DFT results

am-Al2O3 with a surface OH concentration of 7.2 per nm², surface Al atom (bonded to 5 O, and to F of the adsorbate; 1.8 Å below the adsorbate-free surface's top heavy atom) beside intact adsorbed SF4, adsorption density 0.90 nm⁻² | PBEsol ΔSCF on r²SCAN+rVV10 geometries (remark: its lab check passed, but had no case like this; one small patch, and a learned potential made the glass; the surface is metastable, as it has a lower form; partly dissociated, with a bond stretched by over 18%; at best metastable, as a reacted form is lower) | Al 2p3/2 binding energy shift relative to the substrate peak 0.80 eV
bare NiAl(110), surface Al atom (bonded to 6 Ni and 4 Al, and to N of the adsorbate; 0.1 Å above the adsorbate-free surface's top heavy atom; one of 2 alike) beside intact adsorbed NH, coverage 1.08 per nm² | RPBE ΔSCF on r²SCAN+rVV10 geometries (remark: its lab check passed, but had no case like this) | Al 2p3/2 binding energy shift relative to the substrate peak 0.16 eV
clean RuAl(110) slab, surface Al atom (bonded to 6 Ru and 3 Al, and to In of the adsorbate; level with the adsorbate-free surface's top heavy atom; one of 2 alike) beside reacted InMe3 (split into CH3In (on Al and Ru) and 2 × CH3 (on Al and Ru)), adsorption density 1.00 nm⁻² | r²SCAN ΔSCF on r²SCAN+rVV10 geometries (remark: its lab check passed, but had no case like this; other products may be lower) | Al 2p3/2 binding energy shift relative to the substrate peak 0.26 eV | Al 2p3/2 initial-state shift vs. the substrate line 0.44 eV | screening component of the substrate-referenced aluminum 2p3/2 binding-energy shift -0.18 eV
clean AlN(10-10) slab, surface Al atom (bonded to 3 N, and to Cl of the adsorbate; 0.1 Å above the adsorbate-free surface's top heavy atom) beside the adsorbed product of the step MoO2Cl2 → MoO2Cl* + Cl*, adsorption density 1.08 nm⁻² | PBEsol ΔSCF on r²SCAN+rVV10 geometries (remark: its lab check passed, but had no case like this; the product may have lower forms) | Al 2p3/2 binding energy shift relative to the substrate peak 0.91 eV